DFT results

VCo2NiSi2 (Pmn2_1, no. 31), at 2 GPa by DFT-PBE => a 3.629 Å, b-axis length 5.643 Å, lattice parameter c 6.823 Å, volumetric mass density 6.743 g/cc, mean nearest-neighbour distance 2.318 Å, shortest V–neighbor distance in the first coordination shell 2.507 Å
Na2LiNi3O6 (P-1) by DFT-PBEsol => mean density of states in a window of roughly ±0.4 eV centred on EF 0.347 states/eV per atom, spin polarization near EF 71.91 %, maximum local spin moment 0.736 Bohr magnetons
TaGeSi (I4mm, no. 107) by DFT-PBE => V/N 15.6 A^3/atom
InAlO3 (I4/mcm, no. 140) by MACE-MPA-0 (machine-learned potential) => E_f -2.25 eV per atom
MgPbO2 (P4/nmm, no. 129), +1.6% uniaxial strain along [001] by PET-OMAD-S (machine-learned potential) => E_strained − E_unstrained 0.360 meV/atom, σ_uniaxial (tensile > 0) 0.342 GPa
Al3P2As (Imm2, no. 44) by DFT-r2SCAN (remark: doubtful) => me* 0.32 m0
1T-RhTe2 (P-3m1) by DFT-PBE => a 3.958 Å, lattice parameter c 5.471 Å, volumetric mass density 8.013 g/cc, mean nearest-neighbour distance 2.667 Å [lab value: a = 3.92, c = 5.41 Å (CdI2 type, high-temperature), density = 8.26 g/cm³ (X-ray density)]
Li2TaNbO6 (R-3, no. 148), -1.2% biaxial strain in the (0001) plane by DFT-PBEsol => E_strained − E_unstrained 2.709 meV/atom, direction-averaged in-plane stress σip (positive for tension) -3.047 GPa
W3MoO12 (Pmm2), +2.25% biaxial strain in the (001) plane, other dimensions held by DFT-PBE (remark: doubtful) => me* 0.24 m0
Ba4PbZr5O15 (Cmmm, no. 65) by DFT (LDA) => me* 0.52 m0
AgNi5Sn2 (Pm, no. 6) by MACE-MPA-0 (machine-learned potential) => V/N 13.9 A^3/atom
ordered Cd0.5Zn0.5S (R3m, no. 160) by DFT-PBE => V/N 23.1 A^3/atom
Zr3Ag3Hg2 (Pmm2) by r2SCAN+D3(BJ) => mean density of states in a window of roughly ±0.2 eV centred on EF 0.548 states/eV per atom
WTiO4 (Cmmm), +4.5% shear strain between [010] and [100] by DFT-PBEsol => mean nearest-neighbour distance 1.970 Å, shortest W–neighbor distance in the first coordination shell 1.954 Å, largest W–ligand distance in the first coordination shell 2.014 Å
PdNi7 (Pmmm, no. 47) by SevenNet-0 (machine-learned potential) => E_f 0.04 eV per atom
Cd3HgSe2Te2 (Pmm2, no. 25), -3% biaxial strain in the (001) plane by DFT (LDA) => V/N 29.8 A^3/atom